Computed values

Ge5SiP6, freestanding sheet, biaxial in-plane strain ε = +4.8%; PBEsol; hole mass (harmonic mean over directions): 1.122 m_e; energy relative to the unstrained cell: 41.09 meV/atom; mean in-plane stress, positive in tension: 3.979 N/m
In2SeS, freestanding sheet, +4% in-plane uniaxial strain perpendicular to the shortest lattice vector; LDA (remark: doubtful); hole mass (harmonic mean over directions): 2.544 m_e
WMoO6 (space group Pm, no. 6), (001) plane strained biaxially by -1.5%; revPBE (remark: doubtful); hole mass (harmonic mean over directions): 1.687 m_e
KLaZr2O6 (space group I-42m, no. 121); PBEsol; hole mass (harmonic mean over directions): 1.293 m_e
Sc2GaIn3N6 (space group Cm, no. 8), (100) plane strained biaxially by -3%; PBEsol (remark: doubtful); hole mass (harmonic mean over directions): 0.477 m_e
LuNbO4 (space group P-4m2, no. 115); PW91; hole mass (harmonic mean over directions): 1.416 m_e
GeTiO4 (space group F-43m, no. 216), lattice fixed to that of GeSiO4; PBE (remark: doubtful); hole mass (harmonic mean over directions): 2.324 m_e
Cu2ScAlO4 (space group P2/m, no. 10); PBE (remark: doubtful); hole mass (harmonic mean over directions): 1.348 m_e
Sr2PbTiO6 (space group P4/mmm, no. 123); PBE; hole mass (harmonic mean over directions): 1.325 m_e
SrGa2HfO6 (space group R32); PBEsol; hole mass (harmonic mean over directions): 2.156 m_e
Pb3HfTi2O9 (space group Cmmm, no. 65); SCAN (remark: doubtful); hole mass (harmonic mean over directions): 0.462 m_e
GaAl2N3 (space group C222, no. 21), at a pressure of 2.5 GPa; PBEsol; hole mass (harmonic mean over directions): 0.618 m_e